Simulation summary

[r²SCAN with semicore states] a-InGaZnO4 obtained at a quenching rate of 270 K ps⁻¹, O atom (bonded to 1 In and 2 Ga at 1.92 to 2.14 Å), undefected host, quenched structure no. 2 (remark: such values missed their lab check; a learned potential made the glass; the sign means little, as η is near 1): ¹⁷O quadrupole coupling constant (C_Q) = -3.40 MHz